First-principles data

Q: What does ωB97M-V/SMD//B3LYP-D4 give for the second transition state in the aqueous cleavage of the Si-N bond of SiF3-N(SiH3)2 (a cluster model of silicon nitride) by F⁻ with NH4⁺ (3 further explicit waters, etchant at 1 mol/L, its parts already together, associative path; at this point: Si-O forms)?
A: The WBI of the Si–N bond to the leaving group is 0.69, the IAO-derived charge of the silicon center is 1.97 e, the leaving-nitrogen IAO charge is -1.32 e and the Wiberg index of the developing Si···O bond is 0.08.

Q: What does transition-state theory on optB88-vdW//r2SCAN+rVV10 give for the reaction [CH3O3S]* + Mo(CO)6 → [CH3O3S]Mo(CO)5* + CO at a full inhibitor layer of methanesulfonic acid (bound by MeSO3H → CH3SO3* + ½ H2; 5.9 per nm²) on bare Mo(110) (1.54 nm² cell, gas at 10 Pa) (remark: not checked against measurements; with estimated vibrations)?
A: The Arrhenius parameter Ea for the rate constant from the adsorbed state at 250 °C is 1.22 eV, the log10 k_fwd (k_fwd in s⁻¹, adsorbed reactant) at 250 °C is -2.8, the common logarithm of the rate coefficient for the reverse process (per second) at 250 °C is 5.2 and the log10 γ (γ = reaction probability per collision) at 250 °C is -14.7.

Task: estimate the optB88-vdW//r2SCAN+rVV10 result for an inhibitor layer of (tert-butyl)(dimethylamino)dimethylsilane (bound by SiMe2(tBu)(NMe2) + H* → SiC6H15* + C2H7N) on OH-terminated amorphous Al₂O₃ (7.2 OH nm⁻²) (1.11 nm² cell) (remark: r2SCAN+rVV10 missed its lab check on layers' densities and losses; one patch of a glass that a learned potential made; the slab has a lower form; this layer may not form).
Answer: saturated surface coverage, with filling stopped when sites run out or the energy gain per further molecule is more than 0.6 eV below that of the first 1.8 molecules per nm²

Task: estimate the r2SCAN+rVV10 on rescaled r2SCAN geometries result for the bound B–vacancy pair, with the vacancy on the Si site, in TiSi₂ in Fddd (remark: not checked against measurements).
Answer: base-10 logarithm of the number of vacancies per host atom needed to bind half of the boron atoms at 100 °C -18.9, base-10 logarithm of the number of vacancies per host atom needed to bind half of the boron atoms at 400 °C -10.8 and base-10 logarithm of the number of vacancies per host atom needed to bind half of the boron atoms at 800 °C -7.0

Task: estimate the r2SCAN+rVV10 result for a vacuum-separated ZrO₂ (001) slab containing 6 cation planes and constructed from the non-centrosymmetric orthorhombic structure (space group Pca2_1) (polar axis c, with 4 H2O taken up on each face and 1 × (H⁺ taken off on the positive face and H⁺ added on the negative face) per 27 Å² cell) (remark: the same calculation in HSE06 missed its lab check; some molecules are loosely bound and turn easily; sensitive to the arrangement of H; the k-mesh can miss a band edge).
Answer: IP (bulk VBM, P⁺ surface) 6.55 eV and bulk-referenced IP on the negative side of the polarization 6.78 eV

Q: What does hybrid DFT (HSE06) give for interstitial H near the interface of amorphous SiO₂ on amorphous InGaZnO₄ (model 2) (5.0 Å into the amorphous SiO2 from interface 2, bonded to 1 O at charge +1, bonded to 1 Si at charge -1) (remark: one site in one model; a metastable level; this method missed its lab check)?
A: The 0/-1 trap level above the valence band edge of amorphous InGaZnO₄ is 1.82 eV, the trap level (0/-1) below EC of a-InGaZnO₄ is 0.80 eV, the 0/-1 trap level above the valence band edge of amorphous SiO₂ is 2.82 eV and the trap level (0/-1) below EC of a-SiO₂ is 4.65 eV.

Task: estimate the LAK on r2SCAN geometries result for an O atom (bonded to 2 In and 2 Zn; to 3 In and 1 Zn without the defect; 2.99 Å from the defect) at an O vacancy holding two H (charge +2; as one H on metal and a hydroxyl; the missing O was bonded to 1 In and 3 Zn; nearest metals Zn at 1.8 Å, In at 2.0 Å, Zn at 2.4 Å, Zn at 2.4 Å and In at 3.6 Å) in In-Ga-Zn oxide (amorphous, 5:1:6 metal atomic ratio) (remark: such values missed their lab check; a learned potential made the glass; includes a lasting rearrangement of the glass).
Answer: C_Q(¹⁷O) -1.68 MHz

Q: What does LAK on r2SCAN geometries give for an O atom (bonded to 2 In and 2 Zn; 3.78 Å from the defect) at interstitial H (charge -1; as a hydroxyl; nearest metals Zn at 2.2 Å, In at 2.6 Å, Zn at 2.9 Å, In at 3.1 Å and In at 3.1 Å) in amorphous In-Zn oxide (In:Zn = 2:1) (remark: such values missed their lab check; a learned potential made the glass; the structure isn't a minimum in HSE06; it may ionize in a larger cell; metals trap two of the electrons, and in HSE06 such forms are almost never as stable as charge +1; includes a lasting rearrangement of the glass)?
A: The C_Q(¹⁷O) is -2.98 MHz.

Q: What does r2SCAN+rVV10//rev-vdW-DF2 give for the elementary step HCO* → CH* + O* on the Ru/Si-terminated (110) surface of RuSi in the CsCl structure type (remark: the same calculation in rev-vdW-DF2 missed its lab check)?
A: The activation energy (Ea) relative to the adsorbed reactant state is 0.95 eV.

Q: What does a mean-field microkinetic model on r2SCAN+rVV10//rev-vdW-DF2 (worse than guessing on published processes) give for thermal ALD of CuAl2 on Al-terminated θ-CuAl2(001) from [Cu(iPr-amd)]2, then Al(CH3CH(CH2)CH3)3 (doses: 10 Pa for 2 s then 100 Pa for 10 s, with 5 s purges, iPr-amd: N,N'-diisopropylacetamidinate) (remark: this model missed its lab check; the precursor already loosens a ligand as it lands; the model has no sink for the precursor's carbon, so any that stays limits growth; saturation is unsure, as dense layers rebuild the surface; the cycles deposit an excess of the co-reactant's metal, off the film's composition, with solid AlN favoured; the co-reactant alone keeps depositing its own metal)?
A: The net Al loading per cycle at T = 300 °C is 16000 atoms/nm², the net Cu loading per cycle at T = 300 °C is 1.8 atoms/nm², the net Al loading per cycle at T = 400 °C is 3800 atoms/nm² and the net Cu loading per cycle at T = 400 °C is 0.20 atoms/nm².

Task: estimate the a collision-limit estimate on ωB97M(2)//PBE0-D3(BJ) result for the gas-phase reaction TiCl3(SH) → TiCl3 + SH (remark: not checked against measurements).
Answer: maximum possible log10 k∞ at 200 °C, k∞ in s⁻¹ -13.4, maximum possible log10 k∞ at 300 °C, k∞ in s⁻¹ -8.1 and maximum possible log10 k∞ at 400 °C, k∞ in s⁻¹ -4.4

Task: estimate the r2SCAN-D4//ωB97X-D3(BJ) result for ion-pair production in the gas phase (e + IrCl(CO)₃ → Ir(CO)₃⁺ + Cl⁻ + e) (remark: not checked against measurements).
Answer: 0 K thermochemical limit for the reaction 8.30 eV

Q: What does HSE06 on r2SCAN+rVV10 geometries give for an NbOI2-type monolayer of NbOCl2 (at -2% strain along the halogen-bridged axis with the other axis held, relaxed from a polar start) (remark: not checked against measurements)?
A: The 2D in-plane polarization Pin is 145 pC/m and the cation effective charge over the full polar displacement is 9.6 e.

Task: estimate the r2SCAN+rVV10//rev-vdW-DF2 result for the reaction Ni(CO)4* → Ni(CO)3* + CO* on Al/Ni-terminated NiAl(110) precovered with 4.3 C2H5 per nm² (0.94 nm² cell) (remark: the same calculation in rev-vdW-DF2 missed its lab check on clean surfaces' barriers; the layer rearranges into a higher form than its reference, and a lower one may exist; it binds differently on the clean surface).
Answer: change in transition-state energy from the clean surface, with both energies relative to the gas 0.33 eV

Q: What does DFT (r2SCAN) give for an indium substitutional on gallium (InGa) in GaN?
A: The dNN(In–N) at q = 0 is 2.09 Å and the Δr(In) from the lattice site, q = 0 is 0.01 Å.

Task: estimate the r2SCAN-D4//ωB97X-D3(BJ) result for the gas-phase dissociative ionization e⁻ + EtSH → CH2CH2SH + H⁺ + 2 e⁻ (parent molecule: ethanethiol) (remark: not checked against measurements).
Answer: 0 K thermochemical limit for the reaction 17.63 eV